Computed values

Q: What does PBEsol give for the Mg₆Pd₂Zn(112̄0) surface [P3̄m1, No. 164] (film thickness 6.9 Å)?
A: The density of states within about 0.2 eV of the Fermi level is 0.450 states/eV per atom.

Task: estimate the PBEsol result for the (100) surface of YVGe [P4/nmm] (9.6 Å film).
Answer: density of states within about 0.2 eV of the Fermi level 0.889 states/eV per atom, largest spin moment on one atom 0.000 μB and spin polarisation near the Fermi level 0.37 %

Task: estimate the r2SCAN result for the ScCuGa₂(001) surface [Cmcm, No. 63] (film thickness 9.5 Å).
Answer: density of states within about 0.2 eV of the Fermi level 0.452 states/eV per atom

Task: estimate the r2SCAN result for CaLa₂Cu₃ [P4/mmm, No. 123].
Answer: density of states within about 0.2 eV of the Fermi level 0.759 states/eV per atom

Task: estimate the HSE06 result for the Cu₃Sn(100) surface [I4/mmm, No. 139] (film thickness 7.7 Å) (remark: doubtful).
Answer: density of states within about 0.2 eV of the Fermi level 0.345 states/eV per atom

Task: estimate the r2SCAN result for the CoPtCu(100) surface [I4mm, No. 107] (film thickness 4.0 Å).
Answer: density of states within about 0.2 eV of the Fermi level 0.628 states/eV per atom, spin polarisation near the Fermi level -42.36 % and largest spin moment on one atom 2.233 μB

Q: What does BEEF-vdW give for a (101̄0)-oriented slab of Y₃Rh₂Au₃ (roughly 12 angstroms thick, using the ordered phase's crystallographic axes, outermost rhodium atoms replaced by palladium) (remark: doubtful)?
A: The density of states within about 0.2 eV of the Fermi level is 0.602 states/eV per atom.

Q: What does LDA give for the ScPt₃Al₂(101̄0) surface [P6₃/mmc, No. 194] (film thickness 3.7 Å)?
A: The density of states within about 0.2 eV of the Fermi level is 0.625 states/eV per atom.

Task: estimate the HISS result for the (001) surface of BaPt4B4 [I4/m] (7.0 Å film) (remark: doubtful: the cells may differ in a second way, such as a distortion that only some of them made, so their differences needn't come from the stated change).
Answer: density of states within about 0.2 eV of the Fermi level 0.126 states/eV per atom

Task: estimate the HSE12s+SOC result for NbW₂Mo₃ [Cmmm, No. 65].
Answer: density of states within about 0.2 eV of the Fermi level 0.373 states/eV per atom

Q: What does PBEsol give for the BaPtPdIn₂(100) surface [P4/nmm, No. 129] (film thickness 4.7 Å) (remark: doubtful)?
A: The density of states within about 0.2 eV of the Fermi level is 0.422 states/eV per atom.

Task: estimate the LDA result for the Ba₂SnBi₂(100) surface [P4/mbm, No. 127] (film thickness 16.8 Å).
Answer: density of states within about 0.2 eV of the Fermi level 0.417 states/eV per atom

Task: estimate the r2SCAN+SOC result for V₄InC₂Sb [P6̄m2, No. 187].
Answer: density of states within about 0.2 eV of the Fermi level 0.687 states/eV per atom

Q: What does r2SCAN give for Fe₂Co₂Al [R3̄m, No. 166]?
A: The density of states within about 0.2 eV of the Fermi level is 0.430 states/eV per atom, the spin polarisation near the Fermi level is -27.36 % and the largest spin moment on one atom is 2.794 μB.

Task: estimate the PBEsol result for the NbRh₃(311) surface [Pm3̄m, No. 221] (film thickness 4.6 Å).
Answer: density of states within about 0.2 eV of the Fermi level 1.160 states/eV per atom

Q: What does r2SCAN+SOC give for ScZrZn₂ [P4/mmm, No. 123]?
A: The density of states within about 0.2 eV of the Fermi level is 0.794 states/eV per atom and the mean Fermi velocity is 2.576 10⁵ m/s.